1. GeSb2SeTe3, 2D sheet, -1.2% in-plane biaxial strain: RPBE harmonic mean of the directional hole effective masses 0.256 m_0